Computed values

Task: estimate the GGA-PBEsol result for β-silicon carbide.
Answer: energy relative to the R3m phase 0.31 meV per atom

Q: What does SevenNet-l3i5 (machine-learned potential) give for titanium orthosilicate (P2) (uniaxial [001] strain of +1.5%)?
A: The elastic strain energy is 0.809 meV per atom and the axial stress under uniaxial loading (tensile positive) is 1.043 GPa.